| Formula | Symmetry | System | Theory | Remark | Result |
|---|---|---|---|---|---|
| gas-phase dissociative electron attachment e⁻ + ScCl2(OMe) → ScCl2⁻ + OCH3 | - | - | PBE0-D3(BJ)//ωB97X-D3(BJ) | not checked against measurements | thermodynamic threshold (T = 0 K) 3.48 eV |
| nitrided SiO2 on Si(001) | - | Si atom (bonded to 1 O at 1.68 Å and 2 Si at 2.40 Å; 2.5 Å from the defect's centre; 1.3 Å into the Si from the interface) at a regular Si-Si bond with added H (charge -1; 1.2 Å into the Si from the interface) in a stack | HSE06 ΔSCF | atoms' shifts narrowly missed their lab check; one small model of the interface; atoms move off their sites; the frozen core made Si's shifts 12% too large in test molecules | Si 2p core-level shift (CLS) referenced to the same atom in the defect-free cell -1.14 eV |
| pristine rhodium (111) substrate | - | surface Rh atom (bonded to 9 Rh, and to Xe of the adsorbate; level with the adsorbate-free surface's top heavy atom) beside reacted XeF2 (split into Xe (on Rh) and 2 × F (on Rh)), surface coverage 1.01 nm⁻² | r2SCAN ΔSCF on r2SCAN+rVV10 geometries | its lab check passed, but had no case like this; other products may be lower | rhodium 3d5/2 electron binding energy below the Fermi level after calibration against a single experimental peak 306.77 eV; Rh 3d5/2 CLS relative to the substrate component -0.45 eV; ΔBE_initial(Rh 3d5/2) vs. substrate peak -0.49 eV; screening component of the substrate-referenced rhodium 3d5/2 binding-energy shift 0.04 eV |
| elementary step Al(CH3CH(CH2)CH3)F* → CH3CH(CH2)CH3* + AlF* over CoAl(110) (Al/Co-terminated) | - | - | rev-vdW-DF2 | this method puts whole depositions too far uphill | energy of reaction with all species adsorbed separately -0.27 eV |
| reactant complex of the gas-phase reaction MoO2Br2 + Si(OH)3(Si(OH)3) → Mo(OSi(OH)3)2Br2 | - | singlet; second reactant: a molecular model of an oxygen vacancy, which is an Si-Si bond; surface modeled: silica | PW6B95-D3(BJ)//ωB97X-D3(BJ) | not checked against measurements | H_rel (298 K, separated reactants as zero) -44.3 kJ/mol |
| amorphous InGaZnO4 (cooled at 270 K/ps) | - | Ga atom (bonded to 4 O; 3.90 Å from the defect) at an O vacancy (charge +2; the missing O was bonded to 1 In, 1 Ga and 1 Zn; nearest metals In at 1.9 Å, Zn at 2.0 Å, Ga at 2.5 Å, Ga at 3.1 Å and Ga at 3.3 Å) | DFT-r2SCAN | not checked against measurements; a learned potential made the glass; without the cell's charged background, about 0.2 eV higher per unit of positive charge; with the core hole its sign may differ | Ga 1s BE shift (initial state only) vs. mean Ga BE of the defect-free film 0.35 eV; Ga 1s binding energy shift without final-state effects, relative to the same atom in the absence of the defect 0.15 eV |
| bare Ru(0001) | - | reaction [C4H7O]* + Ru(chd)(CO)3 → [C4H7O]Ru(chd)(CO)2* + CO (Ru(chd)(CO)3 = tricarbonyl(1,3-cyclohexadiene)ruthenium) at a full inhibitor layer of butanal (bound by butanal → C4H7O* + ½ H2; 3.8 per nm²), 1.57 nm² cell | r2SCAN+rVV10 | not checked against measurements | reaction energy with the products still adsorbed, referenced to the separated reactants 1.08 eV; reaction energy between isolated reactants and isolated products 1.09 eV |
| single hafnium solute atom on a substitutional site 2.2 Å below the (110) surface of tantalum | - | - | BEEF-vdW on rescaled rev-vdW-DF2 geometries | the same calculation in rev-vdW-DF2 missed its lab check on pure metals | substitution energy of Hf for Ta relative to bulk Hf and bulk Ta 0.39 eV; energy change on moving the impurity to this site from an equivalent site 4.6 Å below the surface -0.01 eV |
| alpha-germanium | - | (F_{i}–Va_{Ge}) defect complex, N↑ − N↓ equivalent to 0 μB at q = +1 and 1 μB at q = 0 | DFT-r2SCAN | one charge would lose its carrier to a band; such values missed their lab check | relaxation energy in charge state +1, from the equilibrium geometry of charge state 0 0.06 eV; SHR in charge state +1, from the geometry of charge state 0 7.0; ħω_eff, charge state q = +1, along the +1/0 configuration coordinate 9 meV; relaxation energy in charge state 0, from the equilibrium geometry of charge state +1 0.08 eV; SHR in charge state 0, from the geometry of charge state +1 9.1; ħω_eff, charge state q = 0, along the +1/0 configuration coordinate 9 meV |
| rearranged form of amorphous SiO2 with OH | - | recoil ejection of O from the surface, kick along the outward normal to the O atom, which has 2 O-Si bonds to the surface and lies 1.59 Å below the highest atom, 1.45 nm² cell at 0 K | DFT-r2SCAN | a learned potential made the glass | mean length of its O-Si bonds to the surface (before the kick) 1.63 Å; initial Bader charge of the O recoil atom -1.61 e; mean Bader charge on the bonded Si neighbors before the kick 3.23 e |
| O-deficient site (V_O) with added H close to the a-Al2O3/a-InGaZnO4 interface | - | d_int = 2.5 Å (in a-InGaZnO4, from interface #2) | HISS | one site in one model; a nearby site is lower; a lower state of another sort isn't counted; a lower structure may be missing; the passivant doesn't stay bonded at the defect; includes a wider rearrangement of the stack; its depth differs with its charge; not checked against measurements | ΔE of the passivation reaction with H2 molecules as reference, EF = midgap of a-InGaZnO4 (ΔE < 0 exothermic) -2.89 eV |
| an O vacancy in amorphous Ga-Zn oxide (Ga:Zn = 2:1) | - | 168-atom sample no. 1 | r2SCAN + transition-state theory | a learned potential made the glass; not checked against measurements | activation energy for defect diffusion (charge +2, 100–400 °C) 1.90 eV; Arrhenius pre-exponential of the diffusivity as log10(D0 in cm²/s), q = +2, T = 100–400 °C -1.4 |
| tetragonal hafnium oxide | - | Na_{Hf} center | DFT-HSE06 | this charge state isn't settled | minimum Na–O interatomic distance in charge state -1 2.25 angstrom; Na dopant offset from the lattice site at q = -1 0.09 angstrom; minimum Na–O interatomic distance in charge state -3 2.30 angstrom; Na dopant offset from the lattice site at q = -3 0.00 angstrom |
| (110)-oriented ZnF2 surface | - | reaction Zn* + 2 F* + HCOOH(g) → Zn vacancy + ZnF(HCOO)(g) + HF(g) at a top Zn atom (originally bonded to 5 F), surface area of 1.65 nm² per cell | ωB97M-V//r2SCAN+rVV10 | r2SCAN+rVV10 missed its lab check on which materials etch | overall reaction energy, normalized per atom removed 3.67 eV |
| bulk AlF3 | R-3c | etch reaction AlF3(s) + pyridine(g) → AlF3(py)(g) (py = pyridine) | HSE06-D3(BJ)//r2SCAN+rVV10 | only r2SCAN+rVV10 has a lab check's verdict | overall reaction energy, normalized per atom removed 1.20 eV |
| Si3N4 | - | recoiling N atom, β-Si3N4 structure, off the threefold axes, bonded to 3 Si, 182-atom cell at 0 K, kicked about 3° off the line of one of its bonds, towards that neighbour, 3° from pointing at a bonded neighbour, 90° from the c axis, on a line that passes 0.1 Å from the Si atom 1.7 Å ahead | r2SCAN molecular dynamics | not checked against measurements | minimum recoil energy to leave any persistent lattice defect 44.8 eV; displacement threshold Td for generating any Frenkel pair 44.8 eV |
| La-doped HfO2/SiO2 on Si(001) | - | mean line of the regular O atoms inside the amorphous SiO2 on the channel's lower face in a stack | PBEsol on HSE06 geometries | one small model of the interface | standard deviation of per-atom O 1s shifts in the initial-state approximation 0.18 eV |
| an O vacancy with added Se near the interface of amorphous SiO2 on amorphous InGaZnO4 (model 2) | - | 0.5 Å into the amorphous InGaZnO4 from interface 1 | DFT-r2SCAN | one site in one model; a metastable level in HSE06; the glass itself may hold the carrier; includes a wider rearrangement of the stack; the same calculation in HSE06 missed its lab check | thermodynamic transition level ε(+2/+1) relative to the valence band maximum of amorphous InGaZnO4 1.10 eV; thermodynamic transition level ε(+1/0) relative to the valence band maximum of amorphous InGaZnO4 0.42 eV |
| palladium silicide | P-62m | F interstitial migration, direction of minimum diffusivity, lying in the (001) plane | r2SCAN + harmonic transition-state theory | not checked against measurements | log10 of the diffusion coefficient in m²/s at 100 °C -34.4; log10 of the diffusion coefficient in m²/s at 400 °C -22.1; log10 of the diffusion coefficient in m²/s at 800 °C -16.4; diffusion activation energy Q (from the slope of the Arrhenius plot at 400 °C) 2.04 eV; log₁₀[D₀/(m² s⁻¹)] at 400 °C -6.8 |
| the gas-phase reaction RuCpEt(CO)2 + H2 → RuCpH(CO)2 + C2H6 | - | - | ωB97M-V//PBE0-D3(BJ) | not checked against measurements; oxidative addition wasn't searched | single-step enthalpy barrier at 298 K from separated reactants 203.2 kJ/mol; apparent Gibbs free energy barrier of the single step at 298 K and 1 bar, relative to infinitely separated reactants 235 kJ/mol; apparent Gibbs free energy barrier of the single step at 500 K and 1 bar, relative to infinitely separated reactants 258 kJ/mol; apparent Gibbs free energy barrier of the single step at 700 K and 1 bar, relative to infinitely separated reactants 282 kJ/mol |
| bare Mo(110) | - | reaction Cu(acac)2 → Cu(acac)* + acac* (dissociative adsorption), 1.12 nm² cell | rev-vdW-DF2//r2SCAN+rVV10 | not checked against measurements | energy of reaction, from isolated reactants to product -5.73 eV |
| clean NiAl(110) | - | F atom (bonded to Mo; F-Mo 1.87 Å) of intact adsorbed MoF6, surface coverage 1.08 nm⁻² | r2SCAN+rVV10 | partly dissociated, with a bond stretched by over 18% | vertical distance above the highest heavy atom of the adsorbate-free surface 3.8 angstrom |
| a-In-Zn-O (cation ratio In:Zn = 1:3) | - | O atom (neighbours Zn at 1.84 Å (which has 4 O), Zn at 1.84 Å (4 O), In at 2.11 Å (4 O); H at 2.26 Å; 2.26 Å from the defect) at an O vacancy holding one H (charge -1; as H on metal; the missing O was bonded to 1 In and 3 Zn; nearest metals In at 1.4 Å, Zn at 1.8 Å, Zn at 2.1 Å, Zn at 2.7 Å and Zn at 3.3 Å) | DFT-r2SCAN | not checked against measurements; a learned potential made the glass; it may ionize in a larger cell; metals trap two of the electrons, and in HSE06 such forms are almost never as stable as charge +1; without the cell's charged background, about 0.2 eV higher per unit of positive charge; with the core hole its sign may differ | O 1s BE shift (initial state only) vs. mean O BE of the defect-free film -1.11 eV; O 1s binding energy shift without final-state effects, relative to the same atom in the absence of the defect -1.66 eV |
| free-standing Hf0.5Zr0.5O2 slab (parent phase: monoclinic P21/c, orientation: (001), cation layers: 2) | - | alternating Hf/Zr layers, 2 substitution(s) of 2 F for one O per 27 Å² cell on each side | HSE06 on r2SCAN+rVV10 geometries | this method missed its lab check; the k-mesh can miss a band edge | IP (bulk VBM, higher-vacuum-level side) 10.65 eV; ionization energy from the bulk VBM at the surface with the lower vacuum level 10.55 eV |
| reaction Co(iPr-dad)2(g) + 2/3 Si3H8(g) → CoSi2(s) + 8/3 CH3CCH(g) + 2 CH3CN(g) + C2H4(g) + 2 HCN(g) + 22/3 H2(g) | - | iPr-dad: 1,4-diisopropyl-1,4-diazabutadiene | ωB97M-V with measured sublimation enthalpies and rev-vdW-DF2's formation energy of the solid | this method missed its lab check | reaction enthalpy at 298 K 8.46 eV |
| clean (110) surface of tungsten | - | MoOCl4 adsorbed on a full inhibitor layer of pyridine (bound by pyridine → C5H4N* + ½ H2; 4.7 per nm²), less one molecule per cell,, at a gas pressure of 10 Pa, in a 1.48 nm² simulation cell | transition-state theory on rev-vdW-DF2//r2SCAN+rVV10 | not checked against measurements; the inhibitors move aside, over an unknown barrier; with estimated vibrations | common logarithm of the fraction of sites occupied by the intact molecule at equilibrium at 400 °C, disregarding reactions 0.0 |
| FCC Rh (111)/BCC W (110) (2 atomic layers)/FCC Rh (111) stack | - | layers given from bottom to top, coincidence supercell of 6:5:6 surface cells, strain ≤ 2.6%, close-packed directions rotated by 19° then 19° from one crystal to the next, both leads in the same orientation | LAK + Landauer transport | the same calculation in r2SCAN missed its lab check on sharp joins of pure metals; an idealized interface | RA 1.45 fΩ m²; average reflection probability R 76.6 %; G/A (Landauer) 0.5277 ×10¹⁵ S/m² |
| pristine aluminum (111) substrate | - | intact adsorbed AlMe2Cl, surface coverage 0.91 nm⁻² | r2SCAN on r2SCAN+rVV10 geometries | - | work function after adsorption 4.27 eV |
| amorphous Al2O3 with 7.2 OH per nm² | - | reaction C6H5S* + H2 → PhSH + H* at a full inhibitor layer of benzenethiol (bound by PhSH + OH* → C6H5S* + H2O; 2.7 per nm²), 1.11 nm² cell, gas at 10 Pa | transition-state theory on r2SCAN+rVV10 | this method missed its lab check on layers' densities and losses; a higher saddle may lie on the way; includes a surface proton's move; one patch of a glass that a learned potential made; other bonds change too; the loss may only thin the layer; the reference surface relaxed to a lower form; the slab has a lower form | log10(net TOF / s⁻¹) at 150 °C, without competing reactions -13.3; log10(net TOF / s⁻¹) at 250 °C, without competing reactions -9.9; log10(net TOF / s⁻¹) at 350 °C, without competing reactions -7.9; log10(net TOF / s⁻¹) at 450 °C, without competing reactions -6.5 |
| cubic boron nitride | - | Zn_{i} center, net charge +2 e | DFT-PBEsol | from a small supercell, whose images affect the defect strongly | on-site spring constant k_min of zinc in the most compliant direction 11.4 eV/Å²; Zn self-force constant in the principal direction of intermediate stiffness 31.0 eV/Å²; on-site IFC of Zn (stiffest axis) 46.1 eV/Å² |
| rock-salt magnesium oxide | - | (H_{i}–H_{i}) defect complex, charge-state-specific ground-state geometry | HSEsol | the pair may not be bound; not checked against measurements | E(2−/0) - E_VBM 6.17 eV; pressure coefficient of ε(0/-2) − EV 32 meV/GPa; d(EC − ET)/dp, 0/-2 level 31 meV/GPa |
| gas-phase electron-impact dissociative ionization e + OAc → CH3CO⁺ + O + 2e | - | parent molecule: the neutral radical of the acetato ligand | r2SCAN-D4//ωB97X-D3(BJ) | not checked against measurements | thermodynamic threshold (T = 0 K) 11.78 eV |